When H3PO4 + Ge(OH)3(NH2) → NH3 + P(O)(OH)2(OGe(OH)3) in aqueous solution (non-ionized species at 1 mol·L⁻¹ in pure water, solvent not modeled explicitly) is calculated with PBE0-D3(BJ)/SMD//B3LYP-D4 (remark: checked against only a few measurements), the ΔG of reaction (25 °C) is -15.3 kJ/mol.